Simulation summary

| compound | case | method | remark | result |
|---|---|---|---|---|
| free-standing (101) slab of polar orthorhombic (Pca21) Hf0.5Zr0.5O2 with 4 cation layers | polar c axis, alternating Hf/Zr planes, (1×2) surface cell, 1 O²⁻ added to the positive face and as many removed from the negative face per 74 Å² | r2SCAN+rVV10 | not checked against measurements; it may have no barrier to the lower form; only metastable | CN_eff (cation layer 1 from the polarization's positive face) 4.7 |
| normal spinel magnesium aluminum oxide | Co_i | DD-RSH-CAM | a lower state may be missing; less sure for a partly filled d or f shell; the host's gap may be too wide; this method missed its lab check | ε(2+/3+) − Ev 1.99 eV; Ec − ε(2+/3+) 7.25 eV; ε(1+/2+) − Ev 6.36 eV; Ec − ε(1+/2+) 2.88 eV |
| complex of GaClF2 with SnCl3F formed when GaF3 and SnCl4 exchange ligands in the gas phase | multiplicity: singlet | ωB97X-D3(BJ) | - | separation of the tin and fluorine atoms between which the reaction forms a bond 2.06 Å; Mayer bond order for the tin–fluorine bond established in the course of the reaction 0.45 |
| the reaction CHCHCHCHCHCO* → CHCHCHCHCH* + CO* on Rh(100) | - | harmonic transition-state theory on RPBE//rev-vdW-DF2 | - | 200 °C forward rate constant, log10(k/s⁻¹) 9.3; 300 °C forward rate constant, log10(k/s⁻¹) 10.1; 400 °C forward rate constant, log10(k/s⁻¹) 10.7; common logarithm of the rate constant of the back reaction in s⁻¹ per site, at 300 °C and unit coverages 2.1 |
| amorphous In-Ga-Zn oxide (In:Ga:Zn = 2:1:3) | O atom (of a hydroxyl; neighbours Ga at 1.83 Å (which has 4 O), Zn at 2.11 Å (5 O), In at 2.47 Å (4 O); H at 1.015 Å; 1.02 Å from the defect) at interstitial H (charge -1; as a hydroxyl; nearest metals Ga at 2.3 Å, Zn at 2.6 Å, Ga at 2.6 Å, In at 2.8 Å and In at 2.8 Å) | r2SCAN ΔSCF | a learned potential made the glass; metals trap two of the electrons, and in HSE06 such forms are almost never as stable as charge +1; includes a lasting rearrangement of the glass; without the cell's charged background, about 0.2 eV higher per unit of positive charge | EB(O 1s) − ⟨EB(O 1s, defect-free film)⟩ 0.82 eV |
| water attack on Si(SiH3)3-H (a cluster analogue of silicon) with Si–H bond rupture in aqueous media | +6 explicit H2O, pure H2O, associative, not the lowest path found | LC-ωPBE-D3(BJ)/SMD//B3LYP-D4 | this method missed its lab check | effective activation Gibbs energy at 25 °C (maximum rise above the lowest preceding minimum, reactants included) 144.9 kJ mol⁻¹ |
| thermal ALD of NiAl on Al/Ni-terminated NiAl(110) from Ni(CH2CHCH2)Cp, then Al(CH3)2Cl, then H2 | doses: 10 Pa for 2 s then 100 Pa for 10 s then 100 Pa for 10 s, with 5 s purges | a mean-field microkinetic model on rev-vdW-DF2 (worse than guessing on published processes) | this model missed its lab check; the model has no sink for the precursor's carbon, so any that stays limits growth; no growth of NiAl, with solid C favoured; that may be false, as this functional puts deposition too far uphill; not yet steady | net Al deposition per ALD cycle at 200 °C 0.30 atoms/nm² |
| post-reactive complex in the gas-phase reaction of Rh(NH2)2F4 with NH3 to give Rh(NH2)3F3 and HF | quartet state | ωB97M-V//ωB97X-D3(BJ) | not checked against measurements | enthalpy at 298 K with respect to the infinitely separated reactants -96.2 kJ mol⁻¹ |